First-principles data

Calculations on Na5LiO2Se in P4/mmm with HSE06 yield a theoretical band-gap energy of 2.31 eV.

With DD-r2SCANH with spin-orbit coupling, we obtain for YAgS2 in I41md a theoretical band-gap energy of 2.21 eV.